Simulation summary

Task: estimate the optB88-vdW//rev-vdW-DF2 result for HCOOH* → COOH* + H* on acac-precovered Ir(111) (1.9 acac/nm²) (1.61 nm² cell, acac: acetylacetonate) (remark: the same calculation in rev-vdW-DF2 missed its lab check on clean surfaces' barriers).
Answer: activation energy from the adsorbed reactant 0.56 eV and reverse activation energy relative to the separately adsorbed products 1.34 eV

Q: What does rev-vdW-DF2 give for the reaction HI* → H* + I* on Al-terminated θ-CuAl2(001) precovered with 6.8 I per nm² (1.46 nm² cell) (remark: this method missed its lab check on clean surfaces' barriers; the surface itself rearranges; the barrier may be too low, as DFT didn't follow the whole path)?
A: The activation energy from the adsorbed reactant is 0.71 eV, the reverse activation energy relative to the separately adsorbed products is 0.94 eV and the TS energy vs. gas-phase reactant is 0.46 eV.

Q: What does RPBE//rev-vdW-DF2 give for the reaction Zr(CH3)Cp2* → ZrCp2* + CH3* on Al-terminated D023-ZrAl3(110)?
A: The activation energy from the adsorbed reactant is 0.44 eV.

Task: estimate the RPBE//rev-vdW-DF2 result for the reaction Al(CH3)2Cl* → Al(CH3)2* + Cl* on Al/Co-terminated CoAl(110) precovered with 14.3 Al per nm² (0.91 nm² cell) (remark: it may split as it lands; further bonds break past the saddle).
Answer: activation energy from the adsorbed reactant 0.17 eV

Task: estimate the r2SCAN+rVV10//rev-vdW-DF2 result for the reaction Al(dmap)I* → AlI* + dmap* on Al-terminated NiAl(100) (dmap: 1-dimethylamino-2-propoxide) (remark: the same calculation in rev-vdW-DF2 missed its lab check; the barrier may be far too high, as the path may not begin at the reactant's lowest pose; DFT didn't follow the whole path).
Answer: activation energy from the adsorbed reactant 0.87 eV

Task: estimate the optB88-vdW//rev-vdW-DF2 result for the decomposition of surface-bound MoCl₅ to surface-bound MoCl₄ and Cl on Mo(110) with 5.3 coadsorbed CO per nm² (1.12 nm² cell) (remark: the same calculation in rev-vdW-DF2 missed its lab check on clean surfaces' barriers; an adsorbed state may be short-lived; it may split as it lands).
Answer: activation energy from the adsorbed reactant 0.19 eV

Q: What does RPBE//rev-vdW-DF2 give for the reaction CoCp(CO)2* → Co(cyclo[CCHCHCHCH])(CO)2* + H* on Co/Si-terminated CoSi(100) precovered with 5.1 I per nm² (1.56 nm² cell) (remark: the barrier may be too high, as the path starts above the reactants' lowest state; the reactant is unbound in this method, so this means little)?
A: The activation energy from the adsorbed reactant is 0.87 eV.

Task: estimate the r2SCAN+rVV10//rev-vdW-DF2 result for the reaction Ni(CO)* → Ni* + CO* on Ni-terminated δ-Ni2Si(100) (axes b < a < c) precovered with 15.3 Si per nm² (1.05 nm² cell) (remark: the same calculation in rev-vdW-DF2 missed its lab check on clean surfaces' barriers; the barrier may be far too high, as the path may not begin at the reactant's lowest pose).
Answer: activation energy from the adsorbed reactant 0.96 eV and transition-state destabilisation relative to the clean surface, both energies referenced to the gas (positive = less stable) 0.50 eV

Task: estimate the r2SCAN+rVV10//rev-vdW-DF2 result for the decomposition of CH₃CCH₂* into CH₃CCH* and H* over Si/Ti-terminated TiSi₂(131) in the C54 phase (lattice constants ordered a < b < c) (remark: the same calculation in rev-vdW-DF2 missed its lab check).
Answer: activation energy from the adsorbed reactant 0.45 eV

Q: What does r2SCAN+rVV10//rev-vdW-DF2 give for the reaction Ru(hfac)2(CO)2* → Ru(hfac)(CO)2* + hfac* on Ru(0001) (hfac: hexafluoroacetylacetonate) (remark: the same calculation in rev-vdW-DF2 missed its lab check; the saddle is mainly another motion than the bond's breaking)?
A: The activation energy from the adsorbed reactant is 1.35 eV and the TS energy vs. gas-phase reactant is -3.11 eV.

Q: What does r2SCAN+rVV10//rev-vdW-DF2 give for cyclo[C(CH₂CH₃)CH₂CH₂CH₂CH]_ads → cyclo[C(CH₂CH₃)CH₂CH₂CHCH]_ads + H_ads at the Co/Si-terminated CoSi₂(110) surface (remark: the same calculation in rev-vdW-DF2 missed its lab check)?
A: The activation energy from the adsorbed reactant is 0.71 eV and the TS energy vs. gas-phase reactant is -0.65 eV.

Task: estimate the rev-vdW-DF2 result for the reaction Al(CH3)(Cp)* → Al(CH3)* + (Cp)* on Al-terminated Ni2Al3(10-11) (remark: this method missed its lab check).
Answer: activation energy from the adsorbed reactant 0.20 eV

Task: estimate the r2SCAN+rVV10//rev-vdW-DF2 result for the reaction CH3N(CH3)CH2CH(O)N(CH3)CH3* → CH3N(CH3)CH(O)CHN(CH3)CH3* + H* on Co(0001) (remark: the same calculation in rev-vdW-DF2 missed its lab check).
Answer: activation energy from the adsorbed reactant 1.32 eV

Task: estimate the r2SCAN+rVV10//rev-vdW-DF2 result for the reaction CHCC* → CH* + C2* on N-terminated ε-TaN(10-11) (remark: the same calculation in rev-vdW-DF2 missed its lab check).
Answer: activation energy from the adsorbed reactant 1.27 eV

Q: What does r2SCAN+rVV10//rev-vdW-DF2 give for the reaction SiHCl3* → SiHCl2* + Cl* on Si-terminated MnP-type RhSi(011) (axes b < a < c) precovered with 3.8 PF3 per nm² (1.58 nm² cell) (remark: the same calculation in rev-vdW-DF2 missed its lab check on clean surfaces' barriers)?
A: The activation energy from the adsorbed reactant is 1.37 eV and the TS energy vs. gas-phase reactant is 0.90 eV.

Task: estimate the RPBE//rev-vdW-DF2 result for the reaction Ru(acac)3* → Ru(acac)2* + acac* on Al-terminated RuAl(100) precovered with 22.3 Ru per nm² (1.61 nm² cell, acac: acetylacetonate) (remark: the barrier may be too high, as the path starts above the reactants' lowest state; the search may have missed a lower arrangement of the layer; only an estimate, as no saddle converged).
Answer: activation energy from the adsorbed reactant 0.02 eV and TS energy vs. gas-phase reactant -3.03 eV